Computed values

When Cu$_4$PbCaO$_6$ (Pmm2) is calculated with MVS, the near-Fermi-level density of states (DOS, window half-width ≈ 0.4 eV) is 0.332 states/eV per atom.
When MoZrSi (Pnma) (+1% biaxial strain in the (100) plane) is calculated with GAM, the near-Fermi-level density of states (DOS, window half-width ≈ 0.4 eV) is 0.482 states/eV per atom, the energy relative to the unstrained structure is 3.421 meV atom⁻¹ and the half-trace of the in-plane stress tensor (compression negative) is 3.942 GPa.
When Al$_7$Ni$_2$Nb$_2$Ta (Cm) (-3% uniaxial strain along [010]) is calculated with BEEF-vdW, the near-Fermi-level density of states (DOS, window half-width ≈ 0.4 eV) is 0.610 states/eV per atom, the energy relative to the unstrained structure is 11.82 meV atom⁻¹ and the tension-positive uniaxial stress is -8.595 GPa.
We ran LDA (VWN) on Ag$_2$CoSb$_8$ (P$\bar{1}$) and found that its near-Fermi-level density of states (DOS, window half-width ≈ 0.4 eV) is 0.480 states/eV per atom.
When Pb$_3$K (R$\bar{3}$m) is calculated with PBEsol (remark: doubtful), the near-Fermi-level density of states (DOS, window half-width ≈ 0.4 eV) is 0.508 states/eV per atom.
When Ni$_3$Cr (R$\bar{3}$m) is calculated with r2SCAN, the near-Fermi-level density of states (DOS, window half-width ≈ 0.4 eV) is 1.202 states/eV per atom, the spin polarisation in the vicinity of the Fermi level is 58.39 % and the largest atomic spin magnetic moment is 2.589 μ_B.
When HfTiPd2Ni2Al2 (Pmn21) (+2% biaxial strain in the (001) plane) is calculated with r2SCAN, the near-Fermi-level density of states (DOS, window half-width ≈ 0.4 eV) is 0.657 states/eV per atom, the energy relative to the unstrained structure is 5.738 meV atom⁻¹ and the half-trace of the in-plane stress tensor (compression negative) is 3.618 GPa.
We ran BEEF-vdW on Ti6MnCo (Pmmm) and found that its near-Fermi-level density of states (DOS, window half-width ≈ 0.4 eV) is 1.293 states/eV per atom.
When W$_3$Se$_4$ (P6$_3$/m) is calculated with GFN1-xTB (tight binding) (remark: doubtful: it relaxed to a cell whose proportions differ from the given one's by over 8%), the near-Fermi-level density of states (DOS, window half-width ≈ 0.4 eV) is 0.454 states/eV per atom, the G$_{Hill}$ is 39.27 GPa, the Hill Young's modulus E$_H$ is 98.17 GPa, the elastic stiffness coefficient c$_{11}$ is 91.25 GPa, the elastic stiffness coefficient c$_{12}$ is 28.43 GPa and the elastic stiffness coefficient c$_{13}$ is 51.83 GPa.
When In$_3$Al$_5$Cu$_4$Cr$_2$ (C2) is calculated with r2SCAN, the near-Fermi-level density of states (DOS, window half-width ≈ 0.4 eV) is 0.332 states/eV per atom, the spin polarisation in the vicinity of the Fermi level is -23.42 % and the largest atomic spin magnetic moment is 2.980 μ_B.
When CoIrCaSi$_2$ (C2) is calculated with PBEsol, the near-Fermi-level density of states (DOS, window half-width ≈ 0.4 eV) is 0.428 states/eV per atom and the energy relative to the I$\bar{4}$m2 ordering is -0.265 meV atom⁻¹.
When RuIrO4 (Pmn21) (+2.4% biaxial strain in the (001) plane) is calculated with SCAN (remark: doubtful: the average over energy may be far from the value at the Fermi level itself, and can even change the other way), the near-Fermi-level density of states (DOS, window half-width ≈ 0.4 eV) is 0.458 states/eV per atom.